Calculated properties

PBE+D3(BJ) gives the neutral tellurium vacancy (site 2 of 3) in Sb2As2Se3Te3 in No. 8 (30-atom cell) a mean outward NN displacement Δr around the defect of -0.208 Å and a largest displacement of a host atom of 0.308 Å.
PBE+D3(BJ) predicts that a sheet of AuBr in P42/ncm (2 layers) (remark: doubtful) has a directionally averaged hole effective mass (harmonic mean) of 0.413 m_e.
As measured, Si3N4 (phase not stated) has a mean surface energy of 1.8 J/m² (powder, clean, not oxidised). DFT (PBE) predicts that the (0001) surface of beta-silicon nitride in No. 176 (4.4 Å film) (remark: doubtful: it includes the strain energy of another functional's geometry) has a specific surface energy of 2.82 J/m².
PBE+D3(BJ) gives Mg4I7Br in P3m1 a directionally averaged hole effective mass (harmonic mean) of 0.694 m_e, a Voigt–Reuss–Hill shear modulus of 10.48 GPa, a Hill Young's modulus E_H of 26.23 GPa, a maximum zone-centre vibrational frequency of the computational cell of 271.0 cm-1, an alloy formation enthalpy from the P-3m1 parent compounds MgBr2 and MgI2 of 6.115 meV atom⁻¹ and a ν_H of 0.251.